Computed values

compound & system & method & remark & E_a relative to separately adsorbed reactants [eV] \\
\hline
reaction Ir(EtCp)(chd)* + O* → Ir(cyclo[C(CHCH3)CHCHCHCH])(chd)* + OH* on Ir(111) precovered with 5.0 O per nm² & 1.61 nm² cell, chd: 1,3-cyclohexadiene & rev-vdW-DF2 & this method missed its lab check on clean surfaces' barriers; an adsorbed state may be short-lived & 1.19 \\